DFT results

Cu₃NbTe₂S₂ (Cmm2)
functional: r2SCAN meta-GGA
average on-site harmonic force constant for copper: 72 N/m
average on-site harmonic force constant for niobium: 348 N/m
average on-site harmonic force constant for tellurium: 137 N/m
average on-site harmonic force constant for sulfur: 151 N/m

TbAl (Pbcm)
functional: r2SCAN meta-GGA
average on-site harmonic force constant for terbium: 85 N/m
average on-site harmonic force constant for aluminum: 92 N/m

CaHfV₂O₈ (I-4m2)
functional: r2SCAN meta-GGA
average on-site harmonic force constant for calcium: 168 N/m
average on-site harmonic force constant for hafnium: 261 N/m
average on-site harmonic force constant for vanadium: 804 N/m
average on-site harmonic force constant for oxygen: 252 N/m

CsDyZnTe₃ (Cmcm)
functional: r²SCAN+rVV10
average on-site harmonic force constant for cesium: 26 N/m
average on-site harmonic force constant for dysprosium: 98 N/m
average on-site harmonic force constant for zinc: 73 N/m
average on-site harmonic force constant for tellurium: 87 N/m